compound	symmetry	case	theory	result
Cs2Ba2TiNb2O10	Cmce	-	r2SCAN	formation energy -2.94 eV per atom
Ni2Pt7	I4/mmm	-	r2SCAN	net magnetic moment 0.51 μB per atom
LuSiO	R-3m	-	r2SCAN	formation energy -2.33 eV per atom
Zr26Pd21Cu5Sn26	R3	-	r2SCAN	formation energy -0.76 eV per atom
Hf3Zr6Pb2C6	P-31m	He at an interstitial site	r2SCAN	change of the cell's net moment with one He atom added 0.74 μB
Ca2Zn2As2S	R-3m	-	r²SCAN+rVV10	net magnetic moment 0.00 μB per atom
Rb2GdThO3N	Pm	-	r²SCAN+rVV10	density 6.91 g/cm³; energy above competing phases 62 meV/atom; cohesive energy 5.73 eV/atom
Sr2Ca3LaCu2Zn4Si6	C2/m	(10-1)-oriented surface	r2SCAN	surface energy 0.97 J/m²
FeIrSi	Pnma	-	r2SCAN	shear modulus 70 GPa; Young's modulus 187 GPa
Ba2Sc2(B2O5)(BO3)2	P-1	start: r²SCAN	GW (G₀W₀@r²SCAN)	calculated band gap 7.63 eV
Be2Zn	Fd-3m	-	r2SCAN	density 4.70 g/cm³; cohesive energy 2.98 eV/atom; states at Fermi level 0.112 per eV per atom
Cs4PbMg3I12	R-3m	-	r2SCAN	volume 44.2 Å³ per atom
Mn3AlC	Cmcm	-	r2SCAN	volume 11.8 Å³ per atom
Sr5Ti2O9	I4/mmm	-	r²SCAN+U	bulk modulus 131 GPa
scheelite lanthanum niobate	-	(112)-oriented surface	r2SCAN	surface energy 1.01 J/m²
TlMoS2	P6_3/mmc	-	r²SCAN+rVV10	density 7.53 g/cm³; energy above competing phases 46 meV/atom; cohesive energy 4.32 eV/atom; states at Fermi level 0.47 per eV per atom